| Compound | Symmetry | Theory | Remark | Charge neutrality level above the VBM [eV] |
|---|---|---|---|---|
| orthorhombic NiGa$_{2}$O$_{4}$ (nickel gallate) | #74 | an estimate of the branch point (r2SCAN+U+rVV10) | by a rule for s and p bands | 2.01 |